a (100)-oriented Hf2 Mo1 Si2 Ta1 surface in Pmn2₁ (7.0 Å film) was studied in DFT-PBEsol, where its electron work function equals 4.05 eV.
Within DFT-PBEsol, Al3 Ga1 Ge4 O14 in P1 is found to have a formation enthalpy of -2.22 eV/atom.
Si4 Ti2 V3 in P2₁/c was studied in PET-OMat-S (machine-learned potential), where its compression modulus equals 169 GPa.
a (001)-oriented triclinic IrTe₂ surface in P-1 (8.5 Å film) was studied in HISS (remark: doubtful: it includes the strain energy of another functional's geometry), where its γ_surf equals 0.78 J m⁻².
C14 Laves phase ScTc2 in P63/mmc was studied in DFT (LDA), where its near-Fermi-level density of states (DOS, window half-width ≈ 0.4 eV) equals 0.927 states/eV per atom.
Within HISS, a (001)-oriented Co2 Ni8 Pt1 surface in C2/m (10.7 Å film) (remark: doubtful: the cells may be in different spin or electronic states, so their differences needn't come from the stated change) is found to have a net spin moment of 1.08 μB per atom.
Within DFT-PBEsol, a neutral C-site vacancy (site 1 of 3) in C3 N1 Ti3 V1 in R3m (32-atom cell) is found to have a near-Fermi-level density of states (DOS, window half-width ≈ 0.4 eV) of 0.354 states/eV per atom.
Within PET-MAD-S 1.6 (machine-learned potential), a (001)-oriented In1 Pt8 surface in I4/mmm (3.9 Å film) is found to have a γ_surf of 1.90 J m⁻².
A neutral As-site vacancy (next to 1 Ga and 3 In) in As3 Ga2 In5 P4 in Cm (42-atom cell) was studied in PBEsol+D3(BJ), where its theoretical largest gap near E_F equals 0.683 eV and its theoretical E_gap (HOMO-LUMO) equals 0.000 eV.
a (110)-oriented rutile RuO₂ surface (15.8 Å film) was studied in MACE-MPA-0 (machine-learned potential), where its γ_surf equals 1.09 J m⁻².
A neutral Se-on-Te antisite defect (site 2 of 2) in Pt2 S2 Se1 Te1 in Cm (36-atom cell, from the pure elements) was studied in rev-vdW-DF2 (remark: doubtful: it includes the strain energy of another functional's geometry), where its formation energy equals -0.31 eV.
Within DFT (r2SCAN), a W atom occupying a Ta lattice site (site 1 of 3) in ordered Ta₀.₇₅Nb₁.₂₅C in P3m1 (1 in 12) is found to have a lattice constant a of 3.123 angstrom, a lattice parameter c of 19.83 angstrom, a mean dopant-site bond length (CN = 3) of 2.144 angstrom and a ΔV_atom/V_atom of -0.342 %.
Cd substituting for Bi (site 2 of 2) in CaBi2ZrO6 in R3 (1 in 8) was studied in DFT (r2SCAN), where its lattice constant a equals 5.859 angstrom, its lattice parameter c equals 14.93 angstrom, its mean dopant-site bond length (CN = 6) equals 2.392 angstrom and its ΔV_atom/V_atom equals -2.101 %.
An O atom occupying a N lattice site in In2 N1 Zr6 in Fm-3m (1 in 4) was studied in DFT (LDA), where its near-Fermi-level density of states (DOS, window half-width ≈ 0.4 eV) equals 0.944 states/eV per atom.
a (11-20)-oriented Ge1 Rh1 Ti1 surface in P6₃/mmc (8.6 Å film) was studied in DFT-PBEsol, where its γ_surf equals 1.92 J m⁻².
Hf1 S5 Se3 Sn3 in Pm was studied in r2SCAN+D3(BJ), where its lattice constant a equals 8.822 angstrom, its b lattice parameter equals 3.711 angstrom and its lattice parameter c equals 8.920 angstrom.
Within HSE12s, ZrFeNiSi2 in I-4m2 is found to have a near-Fermi-level density of states (DOS, window half-width ≈ 0.4 eV) of 0.298 states/eV per atom.
a (110)-oriented Ir4 Nb3 Zn1 surface in P4/mmm (8.1 Å film) was studied in DFT-PBEsol, where its near-Fermi-level density of states (DOS, window half-width ≈ 0.2 eV) equals 0.888 states/eV per atom.
Within DD-r2SCANH, ilmenite NiTiO₃ (remark: not the ground state) is found to have a theoretical largest gap near E_F of 3.613 eV, a theoretical E_gap (HOMO-LUMO) of 3.613 eV and a maximum site-projected spin moment of 1.704 μ_B. As measured, it has an ordered moment of 2.3 μB (for Ni, neutron diffraction).
An Al atom occupying a Pb lattice site (site 1 of 4) in ordered PbSe₀.₃₇₅Te₀.₆₂₅ in P-4m2 (1 in 16) was studied in rMS-RPBEl, where its theoretical largest gap near E_F equals 0.442 eV and its theoretical E_gap (HOMO-LUMO) equals 0.000 eV.
Within PBEsol+D3, As1 Na3 P1 Sb1 Sr3 in P-6 (remark: doubtful: it includes the strain energy of another functional's geometry) is found to have an energy relative to the composition-weighted average of Na₃Sr₃P₂Sb and Na₃Sr₃As₂Sb in their P-62m forms of 0.620 meV per atom.
A Zn atom occupying a Fe lattice site in C1 Fe1 Y1 in P4₂/mmc (1 in 8) was studied in DFT-PBEsol, where its near-Fermi-level density of states (DOS, window half-width ≈ 0.4 eV) equals 0.717 states/eV per atom, its spin polarization near the Fermi level equals -33.09 %, its M_tot per cell equals 6.494 μ_B and its maximum site-projected spin moment equals 1.183 μ_B.
A neutral Al-on-Mn antisite defect in Al1 Fe2 Mn1 in F-43m (32-atom cell, from the pure elements) was studied in DFT-PBEsol (remark: doubtful), where its formation energy equals -0.13 eV.
Within r2SCAN+SOC, a Ru atom occupying a Ti lattice site in AlB2-type TiB₂ in P6/mmm (1 in 8) is found to have a near-Fermi-level density of states (DOS, window half-width ≈ 0.4 eV) of 0.241 states/eV per atom.
Within MACE-MPA-0 (machine-learned potential), an Ir atom occupying a Hg lattice site in cinnabar-type HgO (1 in 12) (remark: doubtful: it includes the strain energy of another functional's geometry) is found to have a substitutional energy of 1.48 eV.
Mn1 Sb2 Sc3 Zr3 in P-62m was studied in DFT-PBEsol (remark: doubtful: it relaxed to a cell whose proportions differ from the given one's by over 8%), where its compression modulus equals 89 GPa.
Within MACE-MPA-0 (machine-learned potential), a neutral O-site vacancy (site 1 of 3) in Nb2 O7 Sr3 in I4/mmm (24-atom cell, from the pure elements) is found to have a formation energy of 5.73 eV.
A Zr atom occupying a La lattice site (next to 4 Al and 4 Mg) in Al2 La3 Mg1 in P-3m1 (1 in 18) was studied in hybrid DFT (HSE06) (remark: doubtful: it includes the strain energy of another functional's geometry), where its substitutional energy equals 0.61 eV.
I substituting for Te (site 1 of 4) in Hf3S2Te4 in P3m1 (1 in 16) was studied in HSE06+D3(BJ), where its substitutional energy equals -0.46 eV.
Within DFT-PBEsol, Fe12Si3Ge in Pm-3m is found to have a theoretical density of 8.003 g/cm3, a mean nearest-neighbor separation of 2.394 angstrom, a lattice constant a of 5.557 angstrom, a mean bond length at the Ge site for 8-fold coordination of 2.431 angstrom and a mean bond length at the Si site for 8-fold coordination of 2.398 angstrom.
Within DFT-PBEsol, ordered Ta₀.₅Nb₀.₅C in P4/nmm is found to have a lowest zone-centre optic mode frequency (negative when imaginary) of 126.7 cm-1.
Ca2VIr3 in P63/mmc was studied in DFT (r2SCAN), where its V/N equals 17.5 A^3/atom.